Computed values

[r2SCAN+rVV10] short-circuited RuO2(100)/Hf0.5Zr0.5O2(001)/RuO2(100) capacitor with a polar Pca2_1 film and O-terminated electrodes, 8 cation planes thick, ordered alloy, rutile RuO2 strained to fit the film, abrupt single-domain model, polarization counted from cubic fluorite, with 1 O added for each outermost cation at its top interface, polarized away from the top interface, at the interface that the polarization points toward (remark: not checked against measurements; the film reconstructed here): surface density of contacts between the film's O and the electrode's Ru = 7.6 per nm², minimum d(O–Ru) across the interface (film O, electrode Ru) = 1.85 Å, mean interfacial bond length between film O and electrode Ru = 2.00 Å, surface density of contacts between the film's Hf and the electrode's O = 5.0 per nm², minimum d(Hf–O) across the interface (film Hf, electrode O) = 2.04 Å, mean interfacial bond length between film Hf and electrode O = 2.10 Å